First-principles data

r²SCAN+rVV10 predicts that the band of the bend of CH bonded to two C and Ru (mixed with the C-C stretch of CH bonded to two C and Ru; the 3rd highest in wavenumber of 4 such; 3 modes per cell) at the reacting site after the step N-H* + Ru(EtCp)(dmpd) → N-Ru(EtCp)* + Hdmpd (dmpd = 2,4-dimethylpentadienyl) on β-Si3N4(0001) functionalized with NH2 at 6.0/nm² and NH at 6.0/nm² (cell area 1.5 nm²) (remark: the product may have lower forms) has a proportion of the band due to the named motion of 55 %.

LAK on r²SCAN geometries predicts that an O atom (bonded to 3 Ga; 3.98 Å from the defect) at an O vacancy (charge 0; the missing O was bonded to 3 Ga; nearest metals Ga at 1.6 Å, Ga at 1.7 Å, Ga at 2.3 Å, Ga at 3.2 Å and Ga at 3.3 Å) in non-crystalline Ga-Zn oxide of metal composition Ga:Zn = 5:1 (remark: such values missed their lab check; a learned potential made the glass; includes a lasting rearrangement of the glass) has a ¹⁷O C_Q of 3.63 MHz.